Task: estimate the r2SCAN+rVV10 result for Tl₃LaTm₂Te₆ [C2/m].
Answer: electron density-of-states effective mass 3.0 mₑ, effective DOS Nc (T = 300 K) 1.3e+20 per cm³, splitting between the lowest and second-lowest conduction bands 0.00 eV, effective mass (holes) 0.25 mₑ, hole DOS effective mass 0.24 mₑ and Nv at 300 K 3e+18 per cm³

Q: What does r²SCAN give for Mg₅ZnSn [P4/mmm]?
A: The orbital-resolved DOS at EF for Zn 3d (eV⁻¹ per Zn atom) is 0.005, the orbital-resolved DOS at EF for Sn 5s (eV⁻¹ per Sn atom) is 0.027 and the orbital-resolved DOS at EF for Sn 5p (eV⁻¹ per Sn atom) is 0.28.

Task: estimate the r2SCAN+rVV10 shifted to the HSE06 gap result for Fr₂HgTe₂ [C2/m].
Answer: calculated absorption onset relative to the band gap 0.30 eV, photon energy hν at the 10 per micron onset of direct absorption 3.05 eV, α_direct at λ = 589 nm 0.00 per μm and ideal solar conversion efficiency of a 0.5 micron thick PV cell without phonon-assisted absorption 10.7 %

Task: estimate the r²SCAN result for SrLa₃MgAlO₈ [Amm2].
Answer: avg. Bader charge (Sr) 1.58 e, avg. Bader charge (La) 2.10 e, avg. Bader charge (Mg) 1.74 e, avg. Bader charge (Al) 2.58 e and avg. Bader charge (O) -1.52 e